Calculated properties

1. TaIrAl2 (P4/mmm), Pb-on-Al substitution, 1 out of 16: WC mean density of states in a window of roughly ±0.4 eV centred on E_F 0.312 states/eV per atom
2. Sr2CaPt6PdB2 (C2/m), Cu-on-Pt substitution, 1 out of 18: HSE06 hybrid DFT mean density of states in a window of roughly ±0.4 eV centred on E_F 0.197 states/eV per atom